Calculated properties

PdSe(100)/BeO(10-10) heterojunction
functional: r²SCAN+rVV10 with HSE06 band edges
E_v(PdSe) - E_v(BeO): 3.08 eV
E_c(PdSe) - E_c(BeO): -5.61 eV

Mg(0001) deposited on TaN-terminated Ta2N(11−21)
functional: r²SCAN+rVV10
interfacial work of separation: 2.50 J/m^2
work of adhesion (lesser of the work of separation and twice the metal surface energy): 1.33 J/m^2
contact angle θ: 0 deg
interfacial separation: 2.22 Å

ZrGa (I41/amd), (114) surface
functional: DFT-r2SCAN
vacuum work function: 4.1 eV

Pt(111)/TaB2(0001) junction, lattice match 3
functional: r²SCAN+rVV10
interfacial work of separation: 6.04 J/m^2
shortest interatomic distance across the interface: 2.51 Å
work function of Pt minus that of TaB2: 0.895 eV

Hg0.25Cd0.6875Mg0.0625Te/In0.875Al0.125Sb heterojunction grown on InSb(110)
functional: HSE06 + SOC
remark: this method failed a lab check: barrier for electrons
E_c(In0.875Al0.125Sb) - E_c(Hg0.25Cd0.6875Mg0.0625Te): -0.140 eV

a-HfO2–Ru3Lu interface
functional: r²SCAN with HSE06 band edges
remark: a learned potential made the glass; doubtful
p-type SBH: 4.06 eV

rhombohedral Sn3Te4 (No. 166)
functional: r²SCAN+rVV10
volume: 32 Å³ per atom

Ca(110)/Zn2SiO4(11-20) junction
functional: r²SCAN+rVV10
shortest interatomic distance across the interface: 2.13 Å
interface dipole: -2.07 eV